First-principles data

Crystal  Method  Remark  Bond dissociation energy at 0 K [eV]
gas-phase dissociation WOCl4(PMe3) → WCl4(PMe3) + O  ωB97M-V//ωB97X-D3(BJ)  not checked against measurements  5.25
TaFCl₄ → TaFCl₃ + Cl (gas phase)  B2GP-PLYP-D3(BJ)//ωB97X-D3(BJ)  not checked against measurements  3.92
the gas-phase dissociation Zr(SH)3 → Zr(SH)2 + SH  ωB97M-V//ωB97X-D3(BJ)  not checked against measurements; a ground state's spin is unsure  4.00
vapor-phase Ni(O₂CH)₂ splitting into neutral Ni(O₂CH) and O₂CH fragments  ωB97M-V//ωB97X-D3(BJ)  not checked against measurements; a ground state's spin is unsure  4.19